* CaMg2Au2 (space group I4/mmm): DFT-PBEsol c33 116.9 GPa, c44 18.74 GPa, Drude plasma energy ħω_p averaged over directions 6.066 eV, ħω_p,ab 5.915 eV, c-axis unscreened plasma energy 6.355 eV, product of resistivity and electron mean free path, averaged over directions 11.98 10⁻¹⁶ Ω m²
* Sn2BiNbO6 (space group R3): rVV10 c33 24.72 GPa, c44 12.62 GPa, isotropic Poisson ratio (VRH) 0.285
* NaLaLiInCl₆ (space group R3): DFT-PBEsol c33 26.20 GPa, c44 7.50 GPa, highest Γ-point phonon frequency of the simulation cell 250.4 1/cm, isotropic Poisson ratio (VRH) 0.374, longitudinal wave speed cL in a polycrystal 2.985 km s⁻¹, vt (polycrystal) 1.338 km s⁻¹
* YAlO2S (space group P4mm): BLYP c33 175.2 GPa, c44 47.20 GPa, isotropic Poisson ratio (VRH) 0.253, longitudinal wave speed cL in a polycrystal 7.104 km s⁻¹, vt (polycrystal) 4.086 km s⁻¹, Debye temperature from elastic constants 543.6 K